Calculated properties

At the r²SCAN+U level, Co1 Cu1 O8 P2 in P21/m, No. 11 shows an O 2p PDOS per atom integrated over occupied states of 5.0 and an occupied O 2p band centre relative to the VBM of -3.06 eV.
According to r²SCAN+U, CeNi(PO4)2 in P-3m1 has a Ce 5d PDOS per atom integrated over occupied states of 1.3, an occupied Ce 5d band centre relative to the VBM of -3.48 eV, a Ce 4f PDOS per atom integrated over occupied states of 0.8, an occupied Ce 4f band centre relative to the VBM of -1.43 eV, a Ni 3d PDOS per atom integrated over occupied states of 8.1 and an occupied Ni 3d band centre relative to the VBM of -2.11 eV.
According to r2SCAN, Na6Zn(SO4)4·2H2O in P-1, No. 2 has a Zn 3d PDOS per atom integrated over occupied states of 10, an occupied Zn 3d band centre relative to the VBM of -3.80 eV, a H 1s PDOS per atom integrated over occupied states of 0.4, an occupied H 1s band centre relative to the VBM of -7.52 eV, a S 3p PDOS per atom integrated over occupied states of 1.2 and an occupied S 3p band centre relative to the VBM of -5.84 eV.
At the r²SCAN+rVV10 level, Ba2 Bi3 Zn2 in Cmcm, No. 63 shows a Bi 6p PDOS per atom integrated over occupied states of 4.3 and a mean energy of the filled bismuth 6p states measured from the Fermi level of -2.35 eV.
According to r2SCAN, Ga2 Pd1 V1 in P4/mmm, No. 123 has a Ga 4p PDOS per atom integrated over occupied states of 2.3 and a mean energy of the filled gallium 4p states measured from the Fermi level of -3.98 eV.
At the r²SCAN+rVV10 level, P2 S8 Sr1 Th1 in P42/mbc, No. 135 shows a Th 6d PDOS per atom integrated over occupied states of 2.2, a Th 5f PDOS per atom integrated over occupied states of 0.6, an occupied Th 5f band centre relative to the VBM of -1.44 eV, a P 3p PDOS per atom integrated over occupied states of 2.8, a S 3p PDOS per atom integrated over occupied states of 4.6 and an occupied S 3p band centre relative to the VBM of -2.09 eV.
At the r²SCAN+rVV10 level, Ba1 Bi1 Tl1 in P3m1, No. 156 shows a Ba 5p PDOS per atom integrated over occupied states of 5.9, an occupied Ba 5p band centre relative to the VBM of -13.96 eV, a Tl 6s PDOS per atom integrated over occupied states of 1.7, an occupied Tl 6s band centre relative to the VBM of -6.05 eV, a Tl 6p PDOS per atom integrated over occupied states of 2.0 and a Bi 6s PDOS per atom integrated over occupied states of 1.7.
According to r2SCAN, Bi2 Rh2 V1 Y1 in Pmn21, No. 31 has a Bi 6s PDOS per atom integrated over occupied states of 1.6, an occupied Bi 6s band centre relative to the VBM of -11.32 eV, a Bi 6p PDOS per atom integrated over occupied states of 3.5 and an occupied Bi 6p band centre relative to the VBM of -3.07 eV.